Simulation summary

[r2SCAN ΔSCF] C-type Y₂O₃, V_Y–Hᵢ, charge -2, on the Y site with 6 O at 2.25 to 2.33 Å, atom: Y with 6 O at 2.15 to 2.39 Å, 3.4 Å from the defect (remark: such values missed their lab check, which had only other elements): core-level Y 3d binding-energy shift (relative to the same site in the perfect crystal) = -0.90 eV, core-level Y 3d binding-energy shift (relative to the mean over Y's sites in the perfect crystal) = -0.82 eV, initial-state part of the Y 3d shift (relative to the same site in the perfect crystal) = -0.89 eV, final-state (screening) part of the Y 3d shift (relative to the same site in the perfect crystal) = -0.01 eV